formula; space group; method; remark; formation energy [eV/atom]
AgCaZn2; R-3m; WC; doubtful: it includes the strain energy of another functional's geometry; -0.19
Ga3PtSc3Si2; P-62m; PBEsol; -; -0.84
LaYO3; P63/mmc; HSE06; -; -3.60
AgCuGa; Cc; PET-OMat-S (machine-learned potential); -; -0.01
GaHKP; P3m1; PBEsol; -; -0.40
Ge4Se4SnTe; R3m; r²SCAN; -; -0.17
Co9Mo2V; P-3m1; SevenNet-l3i5 (machine-learned potential); -; -0.10
MgAg2GeO4; I-4; MACE-MPA-0 (machine-learned potential); -; -1.47